* periclase (MgO), chromium-on-magnesium substitution, charge +2, spin 1, about C2h symmetry, nucleus: Mg with 6 O at 2.06 to 2.14 Å, 3.01 Å from the atom with the most spin, mean of 8 alike: HSE06 quadrupole coupling eQVzz/h of ²⁵Mg -1.81 MHz, field-gradient asymmetry η 0.85, net spin on the atom (in its Voronoi cell) 0.002 electrons, net s spin on the atom (in its PAW sphere) 0.001 electrons
* wurtzite AlN (P63mc), B on Al's site next to Mg on Al's site, charge 0, spin 1/2, about Cs symmetry, nucleus: Mg with 4 N at 2.02 to 2.12 Å, part of the defect, 3.08 Å from the atom with the most spin: PBEsol on HSE06 geometries quadrupole coupling eQVzz/h of ²⁵Mg -5.55 MHz, net spin on the atom (in its Voronoi cell) 0.000 electrons
* o-HfO2 (Pca2_1, No. 29), scandium-on-hafnium substitution adjacent to a magnesium-on-hafnium substitution, charge 0, spin 1/2, about C1 symmetry, nucleus: Mg with 7 O at 1.98 to 2.43 Å, part of the defect, 2.43 Å from the atom with the most spin: DD-PBE0 on HSE06 geometries (remark: a lower, rearranged state exists; the electron may be partly the host's own) quadrupole coupling eQVzz/h of ²⁵Mg 9.48 MHz, net spin on the atom (in its Voronoi cell) -0.001 electrons
* 4H-SiC (P63mc), Al on Si's site next to Mg on Si's site, 4H polytype, charge -1, spin 1, on the hexagonal site of Si and the quasi-cubic site of Si, about Cs symmetry, nucleus: Mg with 4 C at 2.06 to 2.15 Å, part of the defect, 2.13 Å from the atom with the most spin: PBEsol on HSE06 geometries quadrupole coupling eQVzz/h of ²⁵Mg -10.1 MHz, net spin on the atom (in its Voronoi cell) 0.096 electrons
* zinc-blende BN, magnesium-on-boron substitution adjacent to a magnesium-on-boron substitution, charge 0, spin 1, about C2v symmetry, nucleus: Mg with 4 N at 1.81 to 1.86 Å, part of the defect, 1.86 Å from the atom with the most spin, mean of 2 alike: PBEsol on HSE06 geometries (remark: probably depends on the cell's size; a mean over unlike nuclei or directions) quadrupole coupling eQVzz/h of ²⁵Mg 11.9 MHz, net spin on the atom (in its Voronoi cell) 0.026 electrons
* β-Ga2O3 (C2/m, No. 12), zinc-on-gallium substitution adjacent to a magnesium-on-gallium substitution, charge -1, spin 1/2, on the Ga site with 4 O at a mean 1.84 Å and the Ga site with 6 O at a mean 2.00 Å, about C1 symmetry, nucleus: Mg with 6 O at 2.01 to 2.14 Å, part of the defect, 2.07 Å from the atom with the most spin: DD-PBE0 on HSE06 geometries quadrupole coupling eQVzz/h of ²⁵Mg -4.11 MHz, net spin on the atom (in its Voronoi cell) -0.004 electrons
* α-quartz SiO2 (P3_221, No. 154), lithium interstitial adjacent to a magnesium-on-silicon substitution, charge 0, spin 1/2, about C1 symmetry, nucleus: Mg with 4 O at 1.83 to 1.99 Å and 1 Li at 2.60 Å, part of the defect, 1.99 Å from the atom with the most spin: PBEsol on HSE06 geometries quadrupole coupling eQVzz/h of ²⁵Mg -13.6 MHz, net spin on the atom (in its Voronoi cell) -0.003 electrons
* wurtzite GaN (P63mc), Mg on Ga's site next to Mg on Ga's site, charge -1, spin 1/2, about Cs symmetry, nucleus: Mg with 4 N at 2.01 to 2.10 Å, part of the defect, 2.1 Å from the atom with the most spin: DD-PBE0 on HSE06 geometries quadrupole coupling eQVzz/h of ²⁵Mg 10.1 MHz, net spin on the atom (in its Voronoi cell) 0.013 electrons
* diamond (C), magnesium on a lattice site adjacent to boron on a lattice site, charge 0, spin 1/2, about Cs symmetry, nucleus: Mg with 11 C at 1.87 to 2.59 Å and 1 B at 1.88 Å, part of the defect, 1.92 Å from the atom with the most spin: r²SCAN on HSE06 geometries quadrupole coupling eQVzz/h of ²⁵Mg -25.4 MHz, net spin on the atom (in its Voronoi cell) 0.057 electrons
* c-In2O3, fluorine interstitial adjacent to a magnesium-on-indium substitution, charge -1, spin 1/2, on the In site with 6 O at a mean 2.18 Å, about C1 symmetry, nucleus: Mg with 6 O at 2.01 to 2.20 Å, part of the defect, 2.01 Å from the atom with the most spin: PBEsol on HSE06 geometries (remark: a lower, rearranged state exists) quadrupole coupling eQVzz/h of ²⁵Mg -8.17 MHz, net spin on the atom (in its Voronoi cell) -0.004 electrons